Compound	Symmetry	System	Method	Atomic volume [Å^3/atom]
rhombohedral Al4Sb3As	R-3m, No. 166	at 4.5 GPa	r2SCAN+SOC	20.9